Compound & Symmetry & Case & Method & Remark & Result \\
\hline
Ti5Pb4 & #139 & in the Ti5In4 lattice & DFT-PBEsol & - & average distance from each atom to its closest neighbor 2.775 angstrom; average nearest-neighbor distance at the 14-coordinate Pb site 3.106 angstrom \\
RuCu2 & #164 & in the NiCu2 lattice & DFT (r2SCAN) & - & average distance from each atom to its closest neighbor 2.442 angstrom; average nearest-neighbor distance at the 12-coordinate Ru site 2.523 angstrom \\
TiMo2TaS8 & P-6m2 & +1.6% uniaxial strain along [1-100], other dimensions held & r2SCAN+D3(BJ) & - & average distance from each atom to its closest neighbor 2.427 angstrom; shortest S–X distance (X in the first shell) 2.416 angstrom; longest S bond length in the first coordination shell 2.462 angstrom \\
CdZrF6 & Cmme & on the lattice of PbZrF6 & DFT (r2SCAN) & - & average distance from each atom to its closest neighbor 2.136 angstrom; average nearest-neighbor distance at the 6-coordinate Cd site 2.422 angstrom \\
La5ScAs6 & C2/m & on the lattice of La5ScSb6 & DFT (r2SCAN) & - & average distance from each atom to its closest neighbor 3.159 angstrom; average nearest-neighbor distance at the 6-coordinate As site 3.231 angstrom \\
YSc2S3 & #164 & uniaxial strain ∥ [11-20]: -3%, transverse dimensions constant & DFT (r2SCAN) & - & average distance from each atom to its closest neighbor 2.599 angstrom; shortest S–X distance (X in the first shell) 2.576 angstrom; longest S bond length in the first coordination shell 2.739 angstrom \\
ScCr5 & #12 & in the ScMo5 lattice & DFT (r2SCAN) & doubtful & average distance from each atom to its closest neighbor 2.661 angstrom; mean distance between the Cr site and its first-shell neighbors 2.921 angstrom \\
Ag4AuIn3 & #10 & in the Ag4CuIn3 lattice & DFT-PBEsol & - & average distance from each atom to its closest neighbor 2.809 angstrom; average nearest-neighbor distance at the 12-coordinate Au site 2.926 angstrom \\
BaAlAsPO8 & P3m1 & +1.8% shear strain between [1-100] and [0001] & DFT (r2SCAN) & - & average distance from each atom to its closest neighbor 1.727 angstrom; shortest As–X distance (X in the first shell) 1.662 angstrom; longest As bond length in the first coordination shell 1.673 angstrom \\
SnGe3Si10 & #160 & +2% biaxial strain in (0001), no Poisson relaxation & DFT (r2SCAN) & - & average distance from each atom to its closest neighbor 2.406 angstrom; shortest Ge–X distance (X in the first shell) 2.397 angstrom; longest Ge bond length in the first coordination shell 2.550 angstrom \\
Al2CuInO5 & #156 & in the Sc2CuInO5 lattice & r2SCAN+rVV10 & - & average distance from each atom to its closest neighbor 2.073 angstrom; average nearest-neighbor distance at the 3-coordinate Al site 1.954 angstrom \\
ReTe2Cl12 & #2 & uniaxial strain ∥ [001]: +2.4%, transverse dimensions constant & r2SCAN+rVV10 & - & average distance from each atom to its closest neighbor 2.346 angstrom; shortest Re–X distance (X in the first shell) 2.358 angstrom; longest Re bond length in the first coordination shell 2.363 angstrom \\
Mo3Se2S2 & #12 & in the Bi3Se2S2 lattice & DFT (r2SCAN) & - & average distance from each atom to its closest neighbor 2.624 angstrom; average nearest-neighbor distance at the 6-coordinate Mo site 2.898 angstrom \\
IrCo4 & C2/m & -2.4% uniaxial strain along [100], other dimensions held & DFT-PBEsol & - & average distance from each atom to its closest neighbor 2.426 angstrom; shortest Co–X distance (X in the first shell) 2.412 angstrom; longest Co bond length in the first coordination shell 2.587 angstrom \\
Re4Fe2PtPd3 & P4mm & on the lattice of Re4Fe2PtNi3 & DFT-PBEsol & - & average distance from each atom to its closest neighbor 2.525 angstrom; mean distance between the Pd site and its first-shell neighbors 2.710 angstrom \\
ZrO2 & Pca21 & +1.5% shear strain between [010] and [100] & hybrid DFT (HSE06) & - & average distance from each atom to its closest neighbor 2.065 angstrom; shortest Zr–X distance (X in the first shell) 2.032 angstrom; longest Zr bond length in the first coordination shell 2.277 angstrom \\